Cu$_{2}$O(100) model of the Cu native oxide, with 5.6 bridging OH sites per nm², reaction O-H* + HfCl4 → O-HfCl3* + HCl, 1.43 nm² supercell by r2SCAN+rVV10 -> d$_{TS}$(H–Cl) of the bond formed in the reaction 1.33 Å, d$_{TS}$(Hf–O) of the bond formed in the reaction 2.01 Å, d$_{TS}$(O–H) of the bond cleaved in the reaction 1.74 Å, d$_{TS}$(Hf–Cl) of the bond cleaved in the reaction 2.76 Å, lower bound on the magnitude of the imaginary vibrational frequency at the transition state 202 cm^-1
a-InGaZnO$_{4}$ at a low density of 5.53 g/cm³, In atom (with a share of the trapped electrons; neighbours O at 2.07, 2.19 and 2.23 Å; nearest metal In at 2.93 Å; 2.23 Å from the defect) at an O vacancy holding one H (charge -1; as H on metal; the missing O was bonded to 3 In and 1 Ga; nearest metals Ga at 2.0 Å, In at 2.2 Å, In at 2.3 Å, In at 2.7 Å and In at 3.0 Å) by HSE06 on r2SCAN geometries (remark: such values missed their lab check, which had only other elements; a learned potential made the glass; metals trap two of the electrons, and in HSE06 such forms are almost never as stable as charge +1) -> ¹¹⁵In nuclear quadrupole coupling constant (C_Q) -402 MHz, electric-field-gradient (EFG) asymmetry η 0.37
electron-induced heterolytic cleavage RhOI$_{2}$ → RhI$_{2}$⁺ + O⁻ with isomerization of the cation in the gas phase by PBE0-D3(BJ)//ωB97X-D3(BJ) (remark: not checked against measurements) -> 0 K thermochemical limit for the reaction 10.96 eV
Y2Zn17 (R-3m), r2SCAN structure by DFT (PBEsol) -> average Fermi velocity 7.36 ×10⁵ m/s
gas-phase reaction ReI2 → ReI + I by CCSD(T)//PBE0-D3(BJ) (remark: a ground state's spin is unsure) -> reaction enthalpy for bond cleavage at 298 K 319.8 kJ mol⁻¹
A-La$_{2}$O$_{3}$, zirconium substitutional on lanthanum (ZrLa), spin state with total moment 0 μB for defect charge +1 and 1 μB for defect charge 0, metastable form of the defect at charge +1 by HSE06 hybrid DFT (remark: the host also self-traps holes; such energies were too low in their lab check) -> vertical emission energy for radiative hole capture at charge state 0 3.62 eV
amorphous In-Ga-Zn oxide (In:Ga:Zn = 2:2:1), In atom (bonded to 5 O; to 6 O without the defect; 3.29 Å from the defect) at interstitial H (charge -1; as a hydroxyl; nearest metals Ga at 2.4 Å, Zn at 2.4 Å, Ga at 2.6 Å, In at 2.8 Å and Zn at 2.9 Å) by r2SCAN meta-GGA (remark: such values missed their lab check, which had only other elements; a learned potential made the glass; it may ionize in a larger cell; metals trap two of the electrons, and in HSE06 such forms are almost never as stable as charge +1) -> ¹¹⁵In nuclear quadrupole coupling constant (C_Q) 275 MHz, electric-field-gradient (EFG) asymmetry η 0.52
Mo(110)-(2×1) with 0.5 ML of O in threefold hollow sites, N atom (bonded to 2 N, and to 2 Mo of the surface) of intact adsorbed benzotriazole, adsorbed at an areal density of 0.89/nm² by PBEsol ΔSCF on r2SCAN+rVV10 geometries (remark: its lab check passed, but had no case like this) -> N 1s binding energy (referenced to the Fermi level, calibrated to one measured line) 400.25 eV
second transition state in the aqueous cleavage of the Si-Si bond of SiH2(OH)-SiH2PH2 (a cluster model of phosphorus-doped silicon) by HF2⁻, 3 further explicit waters, etchant at 1 mol/L, associative path; at this point: Si-Si breaks and H transfer by B3LYP-D4/C-PCM -> Si-Si bond distance (bond to the leaving group) 3.111 Å, imaginary frequency (absolute value) 86 cm^-1
Nb-substituted 2H-MoTe$_{2}$ (P63/mmc, 3.12% of Mo replaced, N_Nb = 4.1×10²⁰ cm⁻³), bulk layered compound, periodic impurities in the neutral charge state, lattice vectors from r2SCAN+rVV10 before doping, SOC off by TASK on r2SCAN+rVV10 geometries (remark: not checked against measurements; the sampled k-points may miss some valleys) -> valence band maximum relative to the Fermi level in the undoped crystal with the same hole density and a uniform neutralising background 0.114 eV
a-GaZnO (Ga:Zn = 1:1), Ga atom (bonded to 4 O; 4.00 Å from the defect) at an O vacancy (charge 0; the missing O was bonded to 1 Ga and 3 Zn; nearest metals Zn at 1.5 Å, Ga at 1.7 Å, Zn at 1.8 Å, Zn at 2.5 Å and Ga at 3.3 Å) by LAK on r2SCAN geometries (remark: such values missed their lab check; a learned potential made the glass; the sign means little, as η is near 1) -> ⁷¹Ga quadrupolar coupling constant C_Q -3.9 MHz
bare TiSi$_{2}$ (001) substrate (C54 phase), surface Ti atom (bonded to H and 8 Si, and to C and Mg of the adsorbate; level with the adsorbate-free surface's top heavy atom) beside intact adsorbed MgCp2, adsorbed at an areal density of 0.64/nm² by PBEsol ΔSCF on r2SCAN+rVV10 geometries (remark: its lab check passed, but had no case like this; the thin slab distorts; the surface is metastable, as it has a lower form; partly dissociated, with a bond stretched by over 18%) -> binding energy offset of the titanium 2p3/2 photoemission peak from the substrate's own peak 0.57 eV
gaseous FeI(CO), name: carbonyliodoiron by ωB97M-V//ωB97X-D3(BJ) (remark: not checked against measurements) -> vertical IE 8.44 eV, adiabatic IP 8.02 eV
benzene adsorbed on Ru(0001), with a full layer of H in fcc hollows, non-dissociative adsorption, θ = 0.99 nm⁻² by vdW-DF2 (remark: not checked against measurements) -> energy of adsorption, negative when adsorption is favorable -0.43 eV
Al$_{2}$Y (Fd$\bar{3}$m), randomly distributed Y_Al substitutional defects, 9% of Al sites, equivalent to 5.9 per 100 total lattice sites, no thermal vibrations, isotropic average by r2SCAN + Kubo-Greenwood on PBEsol geometries (remark: not checked against measurements) -> electrical resistivity in the T → 0 limit 161 micro-ohm cm, residual resistivity per unit defect concentration 27 μΩ cm per % of sites
tetragonal (P42/nmc) HfO2 with Al on 18.8% of the cation sites and compensating vacancies on 4.69% of the O sites, stress-free, one quasi-random Hf26Al6O61 cell by HSE06 hybrid DFT (remark: the same calculation in r2SCAN+rVV10 missed its lab check; the tetragonal cell is distorted, and is tetragonal only on average) -> tr(ε^S)/3 (static, relative) 23.3, lowest principal low-frequency permittivity at constant strain, electronic plus ionic 17.8, median principal value of the static relative permittivity tensor, constant strain 23.2, highest principal static relative permittivity at constant strain 29.0
diamond cubic Si (Fd$\bar{3}$m), zinc at an interstitial site (Zn$_{i}$), with 1 × 10²⁰ cm⁻³ of charge-neutral defects by r2SCAN + T-matrix and Boltzmann transport (remark: this method missed its lab check) -> lattice thermal conductivity at room temperature with defect scattering from force-constant changes only (defect mass neglected) 125 W/(m K)
the gas-phase oxidative addition Rh(C2H4)2(acac) + HCl → RhH(C2H4)2(acac)Cl, acac: acetylacetonate by r2SCAN-D4//ωB97X-D3(BJ) (remark: the same calculation in ωB97M-V missed its lab check on transition metals' reaction enthalpies) -> H(products) − H(reactants) at 298 K -13.9 kJ mol⁻¹
gaseous SiF3I, name: trifluoroiodosilane by PBE0-D3(BJ)//ωB97X-D3(BJ) -> vertical IE 10.73 eV, adiabatic IP 10.31 eV
zinc-blende SiGe, zinc at an interstitial site (Zn$_{i}$), chemically ordered alloy, most stable configuration on the diffusion path by r2SCAN meta-GGA (remark: a rival form or path lies close; not checked against measurements) -> diagonal component of the isotropic elastic dipole tensor, P$_{11}$ = P$_{22}$ = P$_{33}$ (charge state +2, E$_{F}$ at VBM, positive for lattice expansion) 7.2 eV
gas-phase DEA reaction CdI$_{2}$ + e⁻ → CdI + I⁻ by B2GP-PLYP-D3(BJ)//ωB97X-D3(BJ) (remark: not checked against measurements) -> 0 K thermochemical limit for the reaction -0.06 eV
loss of one I atom from adsorbed SiBr$_{2}$I to the surface, forming SiBr$_{2}$* and I*, on Si-terminated MoSi$_{2}$(112) in the tetragonal phase by harmonic transition-state theory on optB88-vdW//rev-vdW-DF2 (remark: the same calculation in rev-vdW-DF2 missed its lab check on barriers; the saddle is mainly another motion than the bond's breaking) -> log₁₀ of the forward rate constant k$_{f}$ (s⁻¹) at 200 °C 10.4, log₁₀ of the forward rate constant k$_{f}$ (s⁻¹) at 300 °C 10.7, log₁₀ of the forward rate constant k$_{f}$ (s⁻¹) at 400 °C 10.9, log₁₀(k_−1/s⁻¹), reverse step, per site with θ = 1 for each reacting adsorbate, T = 300 °C 7.4
TlSr$_{2}$CaCu$_{2}$O$_{7}$ (P4/mmm), cell and coordinates from the r²SCAN meta-GGA by LAK -> ballistic-limit conductance per cross-sectional area, current crossing the (001) plane 0.0243 ×10¹⁵ S/m², ballistic-limit conductance per cross-sectional area, current crossing the (100) plane 0.250 ×10¹⁵ S/m², ballistic-limit conductance per cross-sectional area, current crossing the (110) plane 0.241 ×10¹⁵ S/m², ballistic-limit conductance per cross-sectional area, current crossing the (101) plane 0.240 ×10¹⁵ S/m², ballistic-limit conductance per cross-sectional area, current crossing the (111) plane 0.236 ×10¹⁵ S/m²
polar orthorhombic (Pca21) Hf0.5Zr0.5O2 with Y on 6.25% of the cation sites and Ta on 6.25% of the cation sites, stress-free, one quasi-random Hf14Zr14Y2Ta2O64 cell, uniform polarization reversal with the polar and spacer layers swapping roles by r2SCAN+rVV10 (remark: not checked against measurements; another path to the same state is lower) -> activation barrier for ferroelectric switching 86.2 meV per formula unit